Simulation summary

formula & space group & case & theory & result \\
\hline
Ru3Rh2 & P21/m & - & DFT (r2SCAN) & density 12.42 g/cm³; energy above competing phases 62 meV/atom; cohesive energy 5.90 eV/atom; states at Fermi level 1.01 per eV per atom \\
Fe23O25 & P-1 & - & r²SCAN+U & volume 10.3 Å³ per atom \\
Cd3 Mg1 S4 & P-43m, cubic & - & DFT (r2SCAN) & volume 24.7 Å³ per atom \\
Cr1 W8 & I4/mmm, tetragonal & dilute Ta impurity & DFT (r2SCAN) & heat of solution of Ta -0.85 eV; heat of solution of Ta at saturation -0.40 eV; change of volume by one atom of Ta 5.8 Å³ \\
CaMn2F6 & P42/mnm & - & r²SCAN+U & bulk modulus 86 GPa \\
Cd1 F6 U1 & Fm-3m, cubic & - & r²SCAN+rVV10 & volume 21.2 Å³ per atom \\
F6 Mo1 Y1 & R-3, rhombohedral & - & r²SCAN+U & elongation of the equilibrium shape 1; flatness of the equilibrium shape 1.15; mean surface energy of the equilibrium shape 0.74 J/m²; formation energy of a 5 nm particle -3.482 eV per atom \\
Cu1 La2 Rh3 & R-3m, rhombohedral & - & DFT (r2SCAN) & volume 18.4 Å³ per atom \\
Hf1 Ti3 (11-21) & P6/mmm, hexagonal & - & r²SCAN+rVV10 & surface energy 2.36 J/m² \\
Al2 Ge1 Te1 & R-3m, rhombohedral & - & r²SCAN+rVV10 & density 4.01 g/cm³; energy above competing phases 24 meV/atom; cohesive energy 3.74 eV/atom \\
Nb3C & Pmmn & (120) surface & DFT (r2SCAN) & surface energy 2.72 J/m² \\
inverse Heusler Fe₂CoSi & F-43m, cubic & - & DFT (r2SCAN) & bulk modulus 218 GPa \\
Fe3 Mn1 Ta2 (11-22) & P6₃/mmc, hexagonal & - & DFT (r2SCAN) & surface energy 2.79 J/m² \\
Cd2 Mg1 S1 Te2 & Cmc2₁, orthorhombic & - & r²SCAN+rVV10 & shear modulus 15 GPa; Young's modulus 40 GPa \\
Cs2 O13 V5 & I4mm, tetragonal & - & r²SCAN+U & net magnetic moment 0.00 μB per atom \\
O11 Ru4 Sr4 & Pm, monoclinic & - & DFT (r2SCAN) & volume 12.8 Å³ per atom \\